Calculated properties

## Ba5 Sb4 [Cmce]
DFT-r2SCAN results
remark: doubtful
εs: 19.0

## In1 Pd1 [R-3m]
CHGNet 0.3.0 (machine-learned potential) results
mean atomic volume: 19.0 A^3/atom

## Ge2 In1 O7 Y1 [C2], +1% biaxial strain in the (001) plane
DFT-PBEsol results
εs: 11.3

## Nb1 Ni2 Ti1 Zn2 [P-3m1], -2% uniaxial strain along [1-100]
DFT-r2SCAN results
density of states within about 0.2 eV of the Fermi energy: 0.420 states/eV per atom
energy difference ΔE with respect to the unstrained lattice: 4.225 meV per atom
stress along the uniaxial loading direction (positive for tension): -5.094 GPa

## Sr2In2O2Te3 [C2/m]
SevenNet-l3i5 (machine-learned potential) results
remark: without LO-TO splitting
highest-frequency Γ mode without LO–TO splitting: 474 1/cm

## MgHg3STe3 [Amm2]
WC results
remark: doubtful: it includes the strain energy of another functional's geometry
formation energy per atom: -0.31 eV/atom

## hexagonal close-packed Ti, +1% uniaxial strain along [11-20]
DFT-PBEsol results
lowest zone-centre optic mode frequency (negative when imaginary): 128.3 1/cm

## Mo1 Ru2 Ti3 [Cmmm]
DFT-r2SCAN results
formation energy per atom: -0.58 eV/atom

## inverse Heusler Mn2RuSn [F-43m]
LDA (VWN) results
magnetization M: 1.69 μB/atom

## Ga4 Mg1 P4 S1 [R3m], on the lattice of CdGa4P4S
DFT-r2SCAN results
εs: 10.7

## Ca1 Rh3 Sc2 [P4/mmm]
DFT-r2SCAN results
density of states within about 0.2 eV of the Fermi energy: 0.347 states/eV per atom

## BaPd2Ge [R-3m]
r2SCAN+rVV10 results
formation energy per atom: -0.68 eV/atom

## At1 Ca2 P1 [R-3m]
DFT-PBEsol results
largest normal-mode wavenumber at the simulation cell's Brillouin-zone center: 269.9 1/cm

## Ag1 Ni2 Pt3 [P4/mmm]
DFT-r2SCAN results
calculated band gap Eg: 0.00 eV

## As1 In1 O4 [I41/a]
DFT (LDA) results
second-order elastic constant C33: 196.2 GPa
second-order elastic constant C44: 39.39 GPa
ν (Hill average): 0.356
isotropic aggregate VP: 6.105 km s⁻¹
shear sound speed (polycrystalline): 2.887 km s⁻¹
ΘD (elastic): 439.1 K

## Sr2HFCl2 [P-4m2]
DFT-r2SCAN results
remark: without LO-TO splitting
highest-frequency Γ mode without LO–TO splitting: 916 1/cm